First-principles data

| Compound | Space group | Functional | Unscreened plasma frequency [eV] | RMS Fermi speed [×10⁶ m/s] | Allen–Dynes logarithmically averaged phonon energy [meV] | Allen–Dynes root-mean-square phonon frequency ω2 [meV] | Electron-phonon coupling constant λ times mean square phonon energy [meV²] | Energy below which phonons contribute 50% of the EPC constant λ [meV] |
|---|---|---|---|---|---|---|---|---|
| Nb4SrO6 | P4/mmm | r²SCAN | 3.1 | 0.47 | 29 | 37 | 480 | 28 |